{"formula": "lithium molybdenum oxide Li5Mo3O8", "sg": "#160", "xc": "r²SCAN", "bulk elastic modulus [GPa]": 145}
{"formula": "Li-Sc-Al-Sn compound LiSc2AlSn2", "sg": "#71", "xc": "r²SCAN", "bulk elastic modulus [GPa]": 68}
{"formula": "scandium osmium arsenide Sc4Os7As6", "sg": "#229", "xc": "r²SCAN", "bulk elastic modulus [GPa]": 208}
{"formula": "magnesium mercury telluride MgHgTe2", "sg": "#26", "xc": "r2SCAN+rVV10", "bulk elastic modulus [GPa]": 40}
{"formula": "GeSiP2N6", "sg": "#15", "xc": "r²SCAN", "bulk elastic modulus [GPa]": 268}
{"formula": "LiTaOF4", "sg": "C2", "xc": "r2SCAN+rVV10", "bulk elastic modulus [GPa]": 36}
{"formula": "LiGa2BrCl6", "sg": "Cc", "xc": "r2SCAN+rVV10", "bulk elastic modulus [GPa]": 8}
{"formula": "europium niobium oxide Eu2Nb5O9", "sg": "#123", "xc": "PBE", "bulk elastic modulus [GPa]": 181}
{"formula": "Gd-Cu-Au compound GdCuAu", "sg": "#62", "xc": "r²SCAN", "bulk elastic modulus [GPa]": 95}
{"formula": "Zr2Be2S", "sg": "P-6m2", "xc": "r²SCAN", "bulk elastic modulus [GPa]": 129}
{"formula": "titanium chromium boride TiCrB3", "sg": "#63", "xc": "PBE", "bulk elastic modulus [GPa]": 271}
{"formula": "Fe2Se3S", "sg": "#6", "xc": "r²SCAN", "bulk elastic modulus [GPa]": 131}
{"formula": "potassium europium sulfide KEuS2", "sg": "#166", "xc": "r2SCAN+rVV10", "bulk elastic modulus [GPa]": 42}
{"formula": "Ca-Ni-Zn compound Ca2Ni5Zn5", "sg": "#65", "xc": "r²SCAN", "bulk elastic modulus [GPa]": 106}
{"formula": "silver zinc vanadium oxide AgZnVO4", "sg": "#7", "xc": "r²SCAN", "bulk elastic modulus [GPa]": 47}
{"formula": "CaCuN", "sg": "P42/mmc", "xc": "r²SCAN", "bulk elastic modulus [GPa]": 103}